First-principles data

According to DFT (r2SCAN), rhombohedral RbIBr<sub>2</sub> (R-3m) (uniaxial strain ε = +2.4% along [0001]) has a calculated minimum vertical band gap of 2.363 eV. According to TASK, rhombohedral GaCuSi<sub>2</sub>O<sub>6</sub> (R3) (at a pressure of 10 GPa) has a conduction-band effective mass of 0.43 m0. According to DFT-PBEsol, Sc4CoCu3 (Pmm2) has a DOS within ~0.2 eV of E<sub>F</sub> of 0.738 states/eV per atom. At the SCC-DFTB+LJ (tight binding) level, C24H16S2 (P21/c) (at 2 GPa) (remark: doubtful) shows a conduction-band effective mass of 2.99 m0.